Computed values

We ran r2SCAN on SiO2 in P3121 (α-quartz structure, (11-20)[0001] shear, all other stress components relaxed) (remark: the indices depend on the axes' setting, which may be turned 180° about c from the usual one) and found that its Cauchy shear stress τ under 10.5% shear deformation is 3.66 GPa. We ran r2SCAN on a Zn atom (bonded to 5 O; 2.52 Å from the defect) at interstitial H (charge -1; as a hydroxyl; nearest metals Zn at 2.4 Å, Zn at 2.5 Å, In at 2.6 Å, In at 2.6 Å and In at 3.1 Å) in amorphous 5:1:6 indium-gallium-zinc oxide (remark: such values missed their lab check; a learned potential made the glass; it may ionize in a larger cell; metals trap two of the electrons, and in HSE06 such forms are almost never as stable as charge +1; includes a lasting rearrangement of the glass) and found that its C_Q(⁶⁷Zn) is -14.1 MHz and its quadrupolar asymmetry parameter ηQ is 0.41. When *SiICH2CHCH2 → *CH2CHCH2 + *SiI on the Si-terminated (111) facet of NiSi2 is calculated with harmonic transition-state theory on optB88-vdW//rev-vdW-DF2 (remark: the same calculation in rev-vdW-DF2 missed its lab check on barriers; no saddle, as the path falls straight to the products), the log10 of the forward rate coefficient in s⁻¹ at 200 °C is 7.2, the log10 of the forward rate coefficient in s⁻¹ at 300 °C is 8.4, the log10 of the forward rate coefficient in s⁻¹ at 400 °C is 9.3 and the lg(k_rev/s⁻¹) at 300 °C, site-normalised, unit coverages is 10.8. When the dissociation of ReS2 into ReS and S in the gas phase is calculated with PBE0-D3(BJ)//ωB97X-D3(BJ) (remark: not checked against measurements; a ground state's spin is unsure), the bond dissociation energy at 0 K is 5.03 eV. When C on S's site in free-standing monolayer PdS2 (pentagonal) is calculated with rev-vdW-DF2 (remark: a lower bound, as the guest's own compounds aren't counted; not checked against measurements), the zero-charge formation energy under sulfur-rich conditions, with carbon from graphite is 2.49 eV and the zero-charge formation energy under palladium-rich conditions, with carbon from graphite is 2.20 eV. We ran r²SCAN on HSE06 geometries on the Te_{Si}–V_{Si} pair in diamond cubic Si in Fd-3m (charge -1, spin 1/2, about Cs symmetry, nucleus: Si with 3 Si at 2.36 to 2.40 Å, with the most spin, mean of 2 alike) (remark: the isotropic part lacks core polarization) and found that its Fermi-contact hyperfine coupling a for silicon-29 is -336 MHz and its silicon-29 dipolar hyperfine coupling constant (A∥ − A_iso)/2 is -22.6 MHz. We ran detailed balance with unit sticking on rev-vdW-DF2 on AlH2(N(CH3)2) on RuAl(100), Al termination (remark: this method missed its lab check on binding energies) and found that its log10 of the thermal desorption rate constant k_des in s⁻¹ at 200 °C is -9.7, its log10 of the thermal desorption rate constant k_des in s⁻¹ at 300 °C is -4.8 and its log10 of the thermal desorption rate constant k_des in s⁻¹ at 400 °C is -1.4. When one Xe atom in amorphous carbon-doped silicon oxide (SiCOH) with a methyl/Si molar ratio of one third (represented by Si30C10O55H30) (at the migration bottleneck of one glass model, centred 1.46 Å from the nearest atom before gas insertion, tightest contact 2.86 Å from guest Xe to host H) is calculated with r²SCAN on r²SCAN+rVV10 geometries (remark: not checked against measurements; the glass is a bond-switching model), the percolation barrier for permeation through the glass, measured from the free gas is 1.35 eV and the bottleneck energy of the easiest diffusion path through the glass, relative to the most stable site is 1.42 eV.